DFT results

[DD-r²SCANH] KLaHf2O6 (space group P4/mmm, tetragonal): calculated smallest direct gap = 6.091 eV
[HSE] magnesium metasilicate (space group R32, rhombohedral): calculated smallest direct gap = 7.395 eV [experimental value: MgSiO3 (enstatite, Pbca): band gap = 8.8 eV (300 K, normal-incidence specular reflectance)]